At the transition-state theory on ωB97M-V//r2SCAN+rVV10 level, ZrCl4 adsorbed on a full inhibitor layer of (dimethylamino)trimethylsilane (bound by SiMe3(NMe2) + H* → SiC3H9* + C2H7N; 2.5 per nm²), less one molecule per cell, on amorphous HfO2 with 6.7 OH per nm² (1.19 nm² cell, gas at 10 Pa) (remark: not checked against measurements; one patch of a glass that a learned potential made; with estimated vibrations) shows a log10 of the equilibrium fractional coverage of the molecular (non-dissociated) precursor state at 250 °C, ignoring its reactions of 0.0.
At the transition-state theory on optB88-vdW//r2SCAN+rVV10 level, dicarbonyl(cyclopentadienyl)cobalt adsorbed on O-covered TiN(111) (1 ML O in the sites the next N layer would occupy), 1/3 of the O carrying H (at a gas pressure of 10 Pa, in a 0.93 nm² simulation cell) (remark: not checked against measurements) shows a log10 of the equilibrium fractional coverage of the molecular (non-dissociated) precursor state at 250 °C, ignoring its reactions of -4.6.
At the transition-state theory on r2SCAN+rVV10 level, tricarbonyl(trimethylenemethane)ruthenium adsorbed on a full inhibitor layer of benzoic acid (bound by PhCOOH + OH* → C7H5O2* + H2O; 3.4 per nm²), less one molecule per cell, on amorphous SiO2 with 4.1×10¹⁴ OH/cm² (at a gas pressure of 10 Pa, in a 1.45 nm² simulation cell) (remark: not checked against measurements; one patch of a glass that a learned potential made; the slab has a lower form; with estimated vibrations) shows a log10 of the equilibrium fractional coverage of the molecular (non-dissociated) precursor state at 250 °C, ignoring its reactions of -6.6.
At the transition-state theory on rev-vdW-DF2//r2SCAN+rVV10 level, bis(cyclopentadienyl)cobalt adsorbed on a full inhibitor layer of acetic acid (bound by AcOH → C2H3O2* + ½ H2; 7.6 per nm²), less one molecule per cell, on clean (0001) facet of Ru (at a gas pressure of 10 Pa, in a 1.57 nm² simulation cell) (remark: not checked against measurements; with estimated vibrations) shows a log10 of the equilibrium fractional coverage of the molecular (non-dissociated) precursor state at 250 °C, ignoring its reactions of -10.1.
According to transition-state theory on rev-vdW-DF2//r2SCAN+rVV10, tetrakis(dimethylamido)hafnium adsorbed on a full inhibitor layer of imidazole (bound by imidazole → C3H3N2* + ½ H2; 6.1 per nm²), less one molecule per cell, on clean (110) facet of W (at a gas pressure of 10 Pa, in a 1.48 nm² simulation cell) (remark: not checked against measurements; the inhibitors move aside, over an unknown barrier; with estimated vibrations) has a log10 of the equilibrium fractional coverage of the molecular (non-dissociated) precursor state at 250 °C, ignoring its reactions of -6.3.
At the transition-state theory on rev-vdW-DF2//r2SCAN+rVV10 level, AlCl3 adsorbed on a full inhibitor layer of aniline (bound by aniline → C6H6N* + ½ H2; 5.4 per nm²), less one molecule per cell, on clean (111) facet of Cu (at a gas pressure of 10 Pa, in a 1.48 nm² simulation cell) (remark: not checked against measurements; it binds more strongly between the inhibitors; rates may be too high at low temperature; with estimated vibrations) shows a log10 of the equilibrium fractional coverage of the molecular (non-dissociated) precursor state at 250 °C, ignoring its reactions of -4.5.
At the transition-state theory on rev-vdW-DF2//r2SCAN+rVV10 level, tricarbonyl(trimethylenemethane)ruthenium adsorbed on a full inhibitor layer of butanethiol (bound by BuSH + OH* → C4H9S* + H2O; 4.1 per nm²), less one molecule per cell, on amorphous MoO3 with 4.1 × 10¹⁴ OH/cm² (model of Mo native oxide) (at a gas pressure of 10 Pa, in a 1.46 nm² simulation cell) (remark: not checked against measurements; one patch of a glass that a learned potential made; with estimated vibrations) shows a log10 of the equilibrium fractional coverage of the molecular (non-dissociated) precursor state at 250 °C, ignoring its reactions of -7.7.